Computed values

RPBE ΔSCF on r²SCAN+rVV10 geometries gives a surface Ni atom (bonded to 6 Si, and to Hf of the adsorbate; 1.3 Å below the adsorbate-free surface's top heavy atom; one of 2 alike) beside reacted HfI4 (split into HfI2 (on Ni and Si), I (on Ni) and I (on Si)) on clean (010) face of orthorhombic NiSi (Pnma, shortest axis b) (coverage 0.89 per nm²) (remark: its lab check passed, but had no case like this; the thin slab distorts; the surface is metastable, as it has a lower form; its calibration, in a metal, may not carry over; other products may be lower) a core-level Ni 2p3/2 binding energy (from the Fermi level, calibrated to one measured line) of 853.14 eV.